niobium disilicide (P6222, hexagonal), Hf diffusion by exchange with a vacancy, on Nb's site, paired with a vacancy of Nb
functional: r²SCAN
remark: this method missed its lab check; an upper bound
activation energy of diffusion at a fixed vacancy concentration: 4.78 eV

5-atom zinc cluster on an unsupported MoS2 monolayer with one out of 16 upper-layer S atoms missing, lowest form found, unreacted with the surface
functional: rev-vdW-DF2
remark: the same calculation in r2SCAN+rVV10 missed its lab check; a cluster changed between flat and heaped in this method; the flat form isn't level
excess energy per atom relative to the bulk metal: 0.50 eV
per-atom atomization energy of the supported cluster, to free atoms and the bare surface: 0.60 eV

one Mo atom on a free-standing trigonal-prismatic (1H) MoSe2 monolayer with two adjacent Se top-bottom pairs missing, at the transition state for passing through
functional: r2SCAN+rVV10
sheet distortion energy (E_dist): 1.33 eV

a-TiO2, one triplet O2 molecule, at one cell's lowest site, centred 2.29 Å from the nearest atom of the undisturbed glass, closest contact O to O 2.48 Å, at rest
functional: r2SCAN+rVV10
remark: a learned potential made the glass; bonds of the glass change; the search can miss sites where the gas takes an electron or reacts
q_Bader(molecule): -0.12 e
molecular spin population as a fraction of that of the isolated molecule: 0.93
bond distance within the molecule: 1.224 angstrom
maximum displacement d_max of any glass atom: 0.44 angstrom
ΔE_strain of the amorphous host: 0.42 eV
strain energy still stored in the matrix after removal of the gas species: 0.07 eV

free-standing single-layer hexagonal BN, one impact of a neutral 50 eV Ar atom, incident at 75° from the normal, on a line that passes 1.75 Å from N at the top and 1.78 Å from B at the top, slab at 0 K, depths below the host's highest atom, negative above it
functional: r2SCAN molecular dynamics
remark: one trajectory, not a mean
slab kinetic energy at 26 fs: 0.03 eV
slab kinetic energy at 30.2 fs: 0.07 eV
slab kinetic energy at 40.4 fs: 0.72 eV
slab kinetic energy at 47.3 fs: 1.80 eV
slab kinetic energy at 69.3 fs: 2.62 eV
slab kinetic energy at 87 fs: 2.65 eV

diffusion of oxygen atoms along the Σ9 coincidence-site-lattice symmetric tilt boundary (221)[1-10] in fcc gold
functional: GGA-PBEsol
remark: the same calculation in r2SCAN missed its lab check
relative energy of substitutional O, referenced to the most stable O state there: 0.42 eV
interstitial O energy relative to the most stable O site there: 0.00 eV

reaction C6H6* → cyclo[CCHCHCHCHCH]* + H* on Si-terminated Mo5Si3(110)
functional: optB88-vdW//rev-vdW-DF2
remark: not checked against measurements
ΔE of reaction with adsorbates at infinite separation: -0.43 eV

surface-hydroxylated (0001) α-Al2O3 (areal density of bridging OH = 15.3 nm⁻²), N atom (in a molecule with no bond to the surface; bonded to 2 H and C; accepting an H bond from O) of intact adsorbed (3-aminopropyl)triethoxysilane, coverage 0.73 per nm²
functional: HSE06 ΔSCF on r2SCAN+rVV10 geometries
remark: not checked against measurements
core-level N 1s binding-energy shift (relative to N bonded to 2 H and C in gaseous APTES): -0.68 eV

an O vacancy with added N near the interface of amorphous SiO2 on monolayer MoS2, 1.8 Å into the amorphous SiO2 from interface 1
functional: r2SCAN+rVV10
remark: one site in one model; shallow levels aren't counted
energetically favored charge state with EF at the top of the valence band of monolayer MoS2: 0.00 e
stable charge state with the Fermi level at the conduction band minimum of monolayer MoS2: -1 e

amorphous indium-gallium oxide (3:1 In:Ga), O atom (bonded to 3 In and 1 Ga; 2.77 Å from the defect) at an O vacancy holding one H (charge -1; as H on metal; the missing O was bonded to 3 In and 1 Ga; nearest metals In at 2.1 Å, In at 2.2 Å, Ga at 2.5 Å, In at 2.7 Å and In at 3.6 Å)
functional: r²SCAN
remark: not checked against measurements; a learned potential made the glass; it may ionize in a larger cell; metals trap two of the electrons, and in HSE06 such forms are almost never as stable as charge +1; without the cell's charged background, about 0.2 eV higher per unit of positive charge; with the core hole its sign may differ
initial-state O 1s binding energy relative to the average for oxygen in the defect-free film: 0.11 eV
initial-state chemical shift of the O 1s XPS binding energy from the same atom's defect-free value: 0.03 eV

surface reaction AlH(CH3)I* → AlHI* + CH3* on θ-phase CuAl2(101) (Al/Cu termination)
functional: RPBE//rev-vdW-DF2
Ea from the adsorbed reactant: 0.66 eV
transition-state energy referenced to the vapor-phase reactant: -0.24 eV

RuF5* → RuF4* + F* over RuSi(110) in the CsCl structure type, Ru/Si-terminated, carrying 16.5 Ru/nm², 0.97 nm² cell
functional: rev-vdW-DF2
remark: this method missed its lab check on clean surfaces' barriers
transition-state energy referenced to the vapor-phase reactant: -4.89 eV

a-InGaZnO (In:Ga:Zn = 1:1:2), Ga atom (neighbours O at 1.87, 1.94, 1.95, 1.96 and 2.06 Å; nearest metal Ga at 2.77 Å), defect-free, quenched sample 8
functional: r2SCAN ΔSCF
remark: not checked against measurements; a learned potential made the glass
Ga 2p core-level binding energy shift relative to the Ga average in the defect-free film: -0.02 eV

tetragonal rutile stannic oxide, Au incorporated on the Sn sublattice (Au_Sn), in its lowest form at each charge
functional: HSE06
remark: the spin is unsure; the supercell may bias an open shell's anisotropy; a doubtful electronic state; not checked against measurements
(0/-1) charge transition level above the VBM at -1.5% hydrostatic volume change: 2.684 eV
(0/-1) charge transition level above the VBM at +1.5% hydrostatic volume change: 2.459 eV
defect level E(0/-1) − Ev, (001) biaxial strain of -2%: 2.836 eV
Fermi level above EV at which the stable charge state changes between 0 and -1, at -1% strain under uniaxial stress along [100]: 2.597 eV
Fermi level above EV at which the stable charge state changes between 0 and -1, at +1% strain under uniaxial stress along [100]: 2.544 eV

Sc substituting for one Si atom at a depth of 4.4 Å in Si-terminated tetragonal MoSi2(112)
functional: rev-vdW-DF2
perpendicular height of scandium measured from the outermost atoms of the clean surface: -4.11 angstrom
off-site relaxation distance of scandium: 0.24 angstrom
closest scandium–molybdenum contact distance: 2.65 angstrom
closest scandium–silicon contact distance: 2.67 angstrom
net Bader charge of Sc: 1.28 e
max. host atom displacement: 0.31 angstrom

wurtzite ZnO (P63mc), Au on Zn's site, charge +1, Au relaxed off the site, no free-carrier scattering, averaged over directions
functional: PBEsol (partly with r2SCAN force constants) + T-matrix and Boltzmann transport
remark: the same calculation in r2SCAN missed its lab check on dopants that give free carriers; the defect's scattering is probably a little low; sensitive to a small gap between the defect's levels
lattice thermal conductivity κL (300 K, 1e17 defects/cm³): 46.3 W/m-K
lattice component of the thermal conductivity at 300 K with 1 × 10¹⁸ defects per cm³: 45.6 W/m-K
lattice heat conductivity for 1 × 10¹⁹ defects per cubic centimeter at 300 K: 40.4 W/m-K
lattice thermal conductivity (LTC) with 1 × 10^20 defects/cm^3 at T = 300 K: 25.5 W/m-K
lattice thermal conductivity κL (300 K, 1e21 defects/cm³): 9.49 W/m-K

clean Si(111) surface in its 2×2 reconstruction with adatoms, band of the umbrella of SnH3 bonded to Si (one mode per cell) at the reacting site after the step SnH4(g) → SnH3* + H* (at an adatom and the nearest rest atom (bare Si and bare Si)), 1.5 nm² cell
functional: r2SCAN+rVV10
remark: not checked against measurements; the product may have lower forms
IIR per cell (E ⊥ surface): 110 km/mol

Sb-doped Ru(10-11) (one substitutional dopant, site 2.3 Å below the surface)
functional: BEEF-vdW on rescaled rev-vdW-DF2 geometries
remark: the same calculation in rev-vdW-DF2 missed its lab check on pure metals
substitution energy of Sb for Ru (Sb referenced to gas-phase SbH3 minus 3/2 H2, Ru to solid Ru): -0.36 eV
E_segr from a like site at 4.4 Å depth to this site (negative if exothermic): 0.20 eV

O vacancy with added H and F near the interface of SiO2 on Si(001) (model 2), 0.8 Å into the Si from interface 1
functional: HSE06
remark: one site in one model; not checked against measurements
passivation energy relative to free H and F atoms (positive for binding), charge state 0 unchanged: 6.61 eV
binding energy (positive if bound) relative to a free H atom and a free F atom (Fermi level at the VBM of Si): 6.61 eV
binding energy (positive if bound) relative to a free H atom and a free F atom (Fermi level at mid-gap of Si): 6.61 eV
binding energy (positive if bound) relative to a free H atom and a free F atom (Fermi level at the CBM of Si): 6.61 eV

bare tetragonal SrTiO3(001), TiO2-ended, recoil ejection of Sr from the surface, kick along the outward normal to the Sr atom, which has 12 Sr-O bonds to the surface and lies 1.85 Å below the highest atom, 1.21 nm² cell at 0 K, one trajectory after a recoil of 21.69 eV
functional: r2SCAN molecular dynamics
mag. moment on the Sr (atomic spheres, 61.48 fs): 0.00 Bohr magnetons
mag. moment on the Sr (atomic spheres, 69.83 fs): 0.00 Bohr magnetons
mag. moment on the Sr (atomic spheres, 80.58 fs): 0.00 Bohr magnetons
mag. moment on the Sr (atomic spheres, 90.57 fs): 0.00 Bohr magnetons
mag. moment on the Sr (atomic spheres, 104.59 fs): 0.04 Bohr magnetons
mag. moment on the Sr (atomic spheres, 121.5 fs): 0.05 Bohr magnetons

aluminium nitride, H-Mg pair (H_i–Mg_Al), charge +1, spin 1/2, about Cs symmetry, nucleus: Al with 4 N at 1.89 Å, 2.9 Å from the atom with the most spin
functional: DD-PBE0 on HSE06 geometries
remark: rough, as it's sensitive to the k-mesh; the isotropic part lacks core polarization
²⁷Al Fermi contact coupling A_iso: 7.98 MHz
axial part b of the aluminum-27 hyperfine interaction (A∥ = A_iso + 2b): 0.45 MHz

purple gold (Fm-3m, cubic), Cr diffusion by exchange with a vacancy, on Al's site, paired with a vacancy of Al
functional: r²SCAN
q_Bader(Cr) at the transition state: 0.62 e
transition-state chromium magnetic moment: 3.79 Bohr magnetons
saddle-point relaxation volume: 4.5 Å^3
closest Cr-Au contact in the saddle-point configuration: 2.60 angstrom
closest Cr-Al contact in the saddle-point configuration: 2.63 angstrom

amorphous indium-zinc oxide (1:2 In:Zn), O atom (bonded to 2 In and 2 Zn; to 2 In and 1 Zn without the defect; 3.20 Å from the defect) at interstitial H (charge -1; as a hydroxyl; nearest metals Zn at 2.5 Å, Zn at 2.6 Å, Zn at 2.7 Å, Zn at 2.8 Å and Zn at 2.9 Å)
functional: HSE06 on r2SCAN geometries
remark: such values missed their lab check; a learned potential made the glass; it may ionize in a larger cell; metals trap two of the electrons, and in HSE06 such forms are almost never as stable as charge +1; includes a lasting rearrangement of the glass
C_Q(¹⁷O): 2.53 MHz

cubic scandium(III) oxide, Mg-F pair (Mg_Sc–F_O), in its lowest form at each charge
functional: r²SCAN
remark: not checked against measurements
V_rel (q = 0): -1.2 Å^3
minimum dE_f/dε over defect orientations for biaxial tensile strain in the (001) plane, charge state 0: 9 meV/%
maximum dE_f/dε over defect orientations for biaxial tensile strain in the (001) plane, charge state 0: 21 meV/%
minimum ∂E_form/∂ε over orientations, uniaxial tension along [110] with lateral relaxation, charge state 0: -1 meV/%
strain sensitivity of the defect formation energy under [110] uniaxial tensile stress, signed maximum over orientations (q = 0): 12 meV/%

baddeleyite-type hafnium dioxide, Ta-Ba pair (Ta_Hf–Ba_Hf), charge -1
functional: r²SCAN
remark: such values missed their lab check, which had only other elements
defect-induced change in the 4f binding energy of one hafnium atom 3.7 Å from the center of the defect (initial-state model, relative to the perfect crystal): -0.42 eV
defect-induced change in the 4f binding energy of one hafnium atom 4.4 Å from the center of the defect (initial-state model, relative to the perfect crystal): -0.09 eV

N on O's site with added F near the interface of amorphous SiO2 on amorphous InGaZnO4, 3.0 Å into the amorphous InGaZnO4 from interface 1
functional: HISS
remark: one site in one model; the glass itself may hold the carrier; includes a wider rearrangement of the stack; an unsure charge correction; its depth differs with its charge; the same calculation in HSE06 missed its lab check
Fermi level above the amorphous InGaZnO4 VBM at which charge states +6 and +4 have equal formation energy: 0.84 eV
Fermi level above the amorphous InGaZnO4 VBM at which charge states +4 and -2 have equal formation energy: 3.01 eV

a-InGaZnO (In:Ga:Zn = 1:2:1), O atom (bonded to 1 In, 1 Ga and 1 Zn; 2.84 Å from the defect) at interstitial H (charge -1; as H on metal; nearest metals Ga at 1.7 Å, In at 2.1 Å, Zn at 3.5 Å, Ga at 3.6 Å and Ga at 3.8 Å)
functional: r²SCAN
remark: such values missed their lab check; a learned potential made the glass; usually not the lowest form at this charge; includes a lasting rearrangement of the glass
C_Q(¹⁷O): 4.48 MHz
quadrupolar asymmetry: 0.83

additional O atom in a-Ni55W45, in one cell, at the highest saddle of the easiest endless path, with nearby atoms Ni 1.85, W 2.01, W 2.10, W 2.25 Å away, without zero-point energy
functional: RPBE on rescaled r2SCAN geometries
remark: not checked against measurements; the glass itself settled at a site, which makes this unsure; a cell of the glass isn't fully settled; the settled glass's own saddles weren't calculated, which makes the barrier unsure; a most stable site has a host atom moved to another place, and a lower one may have been missed; for H in metallic glasses such barriers are mostly above the measured ones; a learned potential made the glass
diffusion barrier: 2.06 eV

additional C atom in a-Ta4N5, mean over cells, without zero-point energy
functional: RPBE on rescaled r2SCAN geometries
remark: not checked against measurements; a most stable site has a host atom moved to another place, and a lower one may have been missed; a cell of the glass isn't fully settled; a learned potential made the glass
per-atom solution energy at the ground-state site, relative to diamond: -0.60 eV

monoclinic (P21/c) HfO2 with Nd on 6.25% of the cation sites and compensating vacancies on 1.56% of the O sites, clamped to the polar phase's (111) plane at +2% biaxial strain, in its own lowest orientation, one quasi-random Hf30Nd2O63 cell
functional: HSE06 on r2SCAN+rVV10 geometries
remark: not checked against measurements
ΔE relative to the polar Pca2_1 film: 6.6 meV per formula unit

a-InGaZnO (In:Ga:Zn = 1:4:1), Ga atom (bonded to 4 O; to 5 O without the defect; 2.41 Å from the defect) at an O vacancy (charge 0; the missing O was bonded to 1 In and 3 Ga; nearest metals Ga at 1.5 Å, Ga at 2.0 Å, Ga at 2.4 Å, In at 2.5 Å and Ga at 3.2 Å)
functional: HSE06 on r2SCAN geometries
remark: such values missed their lab check; a learned potential made the glass
⁷¹Ga quadrupolar coupling constant C_Q: 19.1 MHz

hafnium mononitride (Fm-3m, cubic), Pd diffusion by exchange with a vacancy, on Hf's site, paired with a vacancy of Hf
functional: r²SCAN
remark: this method missed its lab check
activation energy of diffusion at a fixed vacancy concentration: 3.04 eV